Computed values

Cd2Zn2Ca4AsP3 [Pm] by DFT (PBEsol) → electron band mass 0.35 m0